First-principles data

the gas-phase reaction ZrCl3I → ZrCl3 + I was studied in PBE0-D3(BJ), where its Zr-I distance to the leaving ligand in the reactant equals 2.686 Å, its total Wiberg-Mayer bond order to the leaving ligand equals 1.15, its relaxed force constant of the bond that breaks equals 173 N/m, its Bader charge on the leaving ligand in the reactant equals -0.50 e and its electronic dissociation energy to unrelaxed fragments equals 383 kJ/mol.